Simulation summary

HCrO2 [Cc], neutral O vacancy (site 2 of 2), 32-atom cell, from the pure elements; DFT-HSE06 (remark: doubtful: it includes the strain energy of another functional's geometry); energy of formation 5.27 eV
orthorhombic PdAg₃ [No. 59]; DFT-r2SCAN; average DOS within approximately ±0.4 eV of the Fermi level 0.254 states/eV per atom
In5Al2PAs6 [Imm2], neutral As interstitial, 28-atom cell; DFT-HSE06 (remark: doubtful); total spin magnetic moment of the cell 0.500 μB; highest spin moment of any atom 0.141 μB
orthorhombic RbKMgSnTe₄ [No. 23]; SevenNet-l3i5 (machine-learned potential); transverse elastic wave velocity in the polycrystal 1.184 km/s; elastic-constant Debye temperature T_D 119.0 K
YAP (YAlO₃), (001) facet, 10.3 Å film; optB88-vdW; electron affinity 2.55 eV
tetragonal GeSi₄C₄Sn [No. 82], neutral silicon-on-tin antisite (SiSn), 40-atom cell; HISS; calculated max. energy gap near E_F 2.081 eV; calculated HOMO-LUMO energy gap ΔE_HL 2.081 eV
tetragonal Cd₅Hg₃Te₈ [No. 81]; HSEsol; calculated max. energy gap near E_F 0.923 eV; calculated HOMO-LUMO energy gap ΔE_HL 0.923 eV; modulus of rigidity (Hill average) 16.04 GPa; Young's modulus (Voigt–Reuss–Hill average) 42.99 GPa; c11 57.65 GPa; c12 38.50 GPa
orthorhombic Au₂InSn [No. 59], (100) facet, 4.2 Å film; DFT-PBEsol; average DOS within approximately ±0.2 eV of the Fermi level 0.440 states/eV per atom
tetragonal Ti₅In₂Sn [No. 139]; DFT-r2SCAN; formation energy -0.30 eV per atom
tetragonal Ag₂InGaTe₄ [No. 121], neutral gallium-on-silver antisite (GaAg), 32-atom cell, from the pure elements; r2SCAN+D3(BJ); energy of formation 1.05 eV
orthorhombic PtPd₄Cu₃ [No. 51]; mBEEF; average DOS within approximately ±0.4 eV of the Fermi level 0.849 states/eV per atom
rhombohedral Rb₅AgAs₂ [No. 166]; DFT-HSE06; V/N 37.0 Å^3/atom
monoclinic FePSe [No. 14], (001) facet, 7.9 Å film; TM (remark: doubtful: it includes the strain energy of another functional's geometry); γ_surf 0.97 J m⁻²
orthorhombic Pd₃Ag₄ [No. 71], (100) facet, 7.0 Å film; HSEsol (remark: doubtful: it includes the strain energy of another functional's geometry); γ_surf 1.40 J m⁻²
triclinic Sn₂Pt₂SSe₇ [No. 1], neutral sulfur-on-tin antisite (SSn), 36-atom cell, from the pure elements; TPSS (remark: doubtful: it includes the strain energy of another functional's geometry); energy of formation 2.49 eV
Ru2CoNi2Al5 [P4/mmm], (110) surface, 4.2 Å film; DFT-PBEsol; E_vac − E_F 4.85 eV
NiAsS [P213], neutral Ni-on-As antisite, 24-atom cell; v2-sregTM; average DOS within approximately ±0.4 eV of the Fermi level 0.524 states/eV per atom; spin polarization near the Fermi level -14.41 %; total spin magnetic moment of the cell 3.68 μB; highest spin moment of any atom 1.007 μB
triclinic Al₂In₄PAs₅ [No. 1]; DFT-r2SCAN; directional harmonic mean hole mass ⟨1/m_h*⟩⁻¹ 0.215 m₀; excess enthalpy over a mechanical mixture of R3 In₆PAs₅ and R3 Al₆PAs₅ 6.377 meV/atom
YI3, Hf substituting for Y in a sheet, 1 in 8; DFT-r2SCAN; substitution energy 3.17 eV
rhombohedral Ti₂AlN [No. 160], neutral titanium vacancy (VTi) (site 1 of 2), 28-atom cell, from the pure elements; DFT (LDA) (remark: doubtful: it includes the strain energy of another functional's geometry); energy of formation 4.07 eV
monoclinic Ta₅Mo₃ [No. 12], titanium at the tantalum position (TiTa) (site 3 of 3), 1 in 15; DFT-HSE06; average DOS within approximately ±0.4 eV of the Fermi level 0.665 states/eV per atom
W2ReS5Se [Cm]; rev-vdW-DF2; formation energy -0.71 eV per atom
CuAlF6 [R-3], neutral Cu vacancy, 32-atom cell; DFT-r2SCAN; average outward breathing displacement of the defect's nearest neighbours 0.116 Å; maximum atomic displacement in the host lattice 0.146 Å
cubic Hf₄B₃C [No. 221]; MACE-MPA-0 (machine-learned potential); V/N 13.9 Å^3/atom